DFT results

With RPBE ΔSCF on r²SCAN+rVV10 geometries, we obtain for a Cr atom (in C5CrO5; bonded to 5 C, and to Si and Ni of the surface) of reacted Cr(CO)6 (split into C5CrO5 (on Ni and Si) and CO (on Ni)) on pristine (010) facet of Pnma NiSi (smallest lattice constant b) (areal coverage of 0.89 per square nanometer) (remark: not checked against measurements; the thin slab distorts; the surface is metastable, as it has a lower form; other products may be lower; less sure for a transition metal in a compound) a ΔEB(Cr 2p3/2) relative to Cr bound to 6 C in Cr(CO)6(g), with the adsorbate-free work function φ added to the Fermi-referenced EB of -2.43 eV.